Computed values

compound; space group; method; result
Gd2Ir2O7; Fd-3m; r2SCAN; "electric field gradient V_zz at Ir -11.2 ×10²¹ V/m²; EFG asymmetry parameter η at the Ir site 0.00"
Zr₃PdPt₂ZnGa₂; Amm2; r2SCAN; "electric field gradient V_zz at Pt 38.4 ×10²¹ V/m²; EFG asymmetry parameter η at the Pt site 0.16"